First-principles data

[PET-OMat-S (machine-learned potential)] beta-B3Si, N incorporated on the B sublattice (site 4 of 4), 1 in 24: substitution energy E_sub = 1.89 eV
[WC] MnAl12 [Im-3], Co substituting for Mn, 1 in 4 (remark: doubtful: it includes the strain energy of another functional's geometry): substitution energy E_sub = 0.12 eV
[BEEF-vdW] Sc-Mn-Fe compound ScMnFe4 [#216], Ru incorporated on the Fe sublattice, 1 in 16 (remark: doubtful: it includes the strain energy of another functional's geometry): substitution energy E_sub = -0.35 eV
[DFT-PBEsol] Ag2ZnI4 (silver zinc iodide) [#31], Bi incorporated on the Zn sublattice, 1 in 4: substitution energy E_sub = 1.75 eV
[DFT (r2SCAN)] MnFePt4Ga2 [P4/mmm], Os substituting for Fe, 1 in 4: substitution energy E_sub = 1.63 eV
[PET-OMat-S (machine-learned potential)] MgLaCuGa2 [I-4m2], Cd substituting for Mg, 1 in 5: substitution energy E_sub = 0.00 eV
[rMS-RPBEl] high-pressure cubic PdF2, Al incorporated on the Pd sublattice, 1 in 8 (remark: doubtful: it includes the strain energy of another functional's geometry): substitution energy E_sub = -7.87 eV
[DFT (r2SCAN)] Ca2CoNiN2 [P42/mnm], O substituting for N, 1 in 8: substitution energy E_sub = -2.47 eV
[SCAN+rVV10] Cu-Zn compound Cu3Zn [#139], Au incorporated on the Cu sublattice (site 2 of 2), 1 in 24 (remark: doubtful: it includes the strain energy of another functional's geometry): substitution energy E_sub = -0.25 eV
[r2SCAN+SOC] Ca2BiAs (calcium bismuth arsenide) [#123], Pb incorporated on the Bi sublattice, 1 in 8: substitution energy E_sub = 0.22 eV
[DFT-PBEsol] Sc4C3 (scandium carbide) [#220], Te incorporated on the Sc sublattice, 1 in 16: substitution energy E_sub = 4.17 eV
[hybrid DFT (HSE06)] Ca-Mg-Ni-In compound CaMgNi2In4 [#38], Cd incorporated on the Ca sublattice, 1 in 4: substitution energy E_sub = 1.42 eV
[SCAN] ordered Ta0.5Nb0.5P [#5], Hf incorporated on the Ta sublattice (site 2 of 2), 1 in 9 (remark: doubtful: it includes the strain energy of another functional's geometry): substitution energy E_sub = -0.51 eV
[DFT (r2SCAN)] In3N2P [#36], Ga incorporated on the In sublattice (site 3 of 3), 1 in 12: substitution energy E_sub = -0.31 eV
[hybrid DFT (HSE06)] HfTiNi2Cu2In2 [#115], Sn incorporated on the In sublattice (site 1 of 2), 1 in 8: substitution energy E_sub = -0.40 eV
[SevenNet-l3i5 (machine-learned potential)] CaRuO3 (calcium ruthenium oxide) [#182], Na incorporated on the Ca sublattice, 1 in 6: substitution energy E_sub = 3.25 eV